Compound & Space group & System & Method & Result \\
\hline
rhombohedral magnesium aluminum selenide (MgAl$_{2}$Se$_{4}$) & R-3m, No. 166 & - & DD-RSH-CAM with spin-orbit coupling & theoretical band gap 2.68 eV \\
orthorhombic W-Mo compound W$_{7}$Mo$_{5}$(061) slab & Cmmm, No. 65 & - & DFT-r2SCAN & work function 4.70 eV \\
tetragonal copper indium tin telluride (Cu$_{7}$In$_{8}$SnTe$_{16}$) & I-4, No. 82 & - & HSEsol & density 5.94 g/cm³; energy above competing phases 73 meV/atom \\
orthorhombic Zr$_{3}$SiN(132) slab & Cmcm, No. 63 & - & r²SCAN+rVV10 & work function 3.58 eV \\
half-Heusler MgAuSn & F-43m & - & DFT-r2SCAN & density 8.46 g/cm³; energy above competing phases -66 meV/atom; cohesive energy 3.27 eV/atom; states at Fermi level 0.33 per eV per atom \\
tetragonal strontium nickel germanide (SrNi$_{2}$Ge$_{2}$) & I4/mmm, No. 139 & - & DFT-r2SCAN & density 6.53 g/cm³; energy above competing phases -16 meV/atom; cohesive energy 4.28 eV/atom; states at Fermi level 0.59 per eV per atom \\
double perovskite Ba2ScTaO6 & Fm-3m & - & DFT-r2SCAN & magnetic moment 0.00 μB/atom \\
hexagonal Co-Ni compound Co$_{4}$Ni$_{3}$ & P6$_{3}$/m, No. 176 & double counting: fixed, kelvin: 600 & r²SCAN+DMFT at 600 K with a fixed double counting & magnetic ions' share of the states at the poorer edge of the gap by DMFT, taken as 0 if there is no gap or a wide band sets it 0.00 % \\
orthorhombic BaTe$_{2}$O$_{6}$ & Cmcm, No. 63 & point defect Sn$_\text{Te}$ & r²SCAN, against HSE06's band edges & defect's deepest level, from the nearer band edge 1.24 eV \\
trigonal gallium aluminum nitride (GaAlN$_{2}$) & P3m1, No. 156 & - & DFT-r2SCAN & density 4.75 g/cm³; energy above competing phases 9 meV/atom; cohesive energy 5.13 eV/atom \\
orthorhombic titanium vanadium oxide (Ti$_{2}$VO$_{4}$) & Fdd2, No. 43 & neutral point defect Va$_\text{V}$, V-rich limit & r²SCAN+U & formation energy 0.58 eV \\
orthorhombic calcium aluminum antimonide (Ca$_{5}$Al$_{2}$Sb$_{6}$) & Pbam, No. 55 & - & a fit to the RPA's screening (on r²SCAN's bands) & inverse range of the screening 1.16 Å⁻¹ \\